First-principles data

hexagonal Ru (P63/mmc), solute element W at the (0001)-oriented free surface, type-B close-packed step (triangular microfacet) of the unreconstructed (01-19) vicinal face, alternating A and B steps at a mean spacing of 10.5 Å, W coverage of one per 8.1 Å of step, with respect to W replacing a first-layer Ru atom in the center of the terrace
functional: RPBE on rescaled PBEsol geometries
remark: not checked against measurements
substitutional site energy at a step-edge Ru position: 0.19 eV
site energy E_site of an impurity substituting for an outermost-layer Ru atom at the bottom of the step: -0.33 eV
energy of the adatom site at the step, with the extra Ru atom at its bulk chemical potential: 0.94 eV
site energy as a terrace adatom (extra Ru atom referenced to the bulk): 1.73 eV

wurtzite-phase Ga0.67Sc0.33N (0001) layer between two grounded B-terminated TiB2 (0001) contacts, film 8 cation planes thick, ordered alloy with zigzag chains of the rarer cation, AlB2-type TiB2 electrodes strained to fit it, single polarization domain
functional: r2SCAN+rVV10
remark: the same calculation in HSE06 missed its lab check; the electrode is strained by up to 5.3%; an electrode reconstructed; an interface reacted
electron barrier height for polarization directed away from the interface: 1.68 eV
electron injection barrier at the electrode to which the polarization points: 2.62 eV
φBp at the interface where P points from the electrode into the film: 1.79 eV
depth of the valence-band maximum below the electrode Fermi level (P toward the interface): 0.85 eV

Ru(acac)3 adsorbed on Al-terminated RuAl(100) precovered with 11.2 H per nm², 1.61 nm² cell, acac: acetylacetonate
functional: rev-vdW-DF2
d(O_ads–Al_surf), shortest: 1.75 Å
maximum Ru-C bond length within the adsorbate: 2.35 Å
longest C-C bond length in the adsorbate: 1.52 Å
maximum C-O bond length within the adsorbate: 1.40 Å
maximum Ru-O bond length within the adsorbate: 2.20 Å

SiO2(101) (α-cristobalite, single SiOH: 4.9 nm⁻²), O atom (in a molecule with no bond to the surface; bonded to C and Si; accepting an H bond from O; one of 3 alike) of intact adsorbed SiMe(OMe)3, adsorption density 0.61 nm⁻²
functional: HSE06 ΔSCF on r2SCAN+rVV10 geometries
remark: its lab check passed, but had no case like this
O 1s binding energy (referenced to the vacuum level of the adsorbate-free surface, calibrated to one measured line): 538.62 eV
O 1s relative binding energy (substrate line set to zero): 0.67 eV